Computed values

Task: estimate the r2SCAN result for an Ir$_2$In$_3$(0001) slab in #164 (film 16.5 angstroms in thickness).
Answer: mean nearest-neighbor separation 2.729 Å, extent of the slab's atomic coordinates along the surface normal 14.91 Å and shortest interatomic distance 2.707 Å

Task: estimate the EAM (force field) result for a PtAu$_4$(101) slab in #87 (film 3.4 angstroms in thickness).
Answer: E$_{surf}$ 0.81 J m⁻²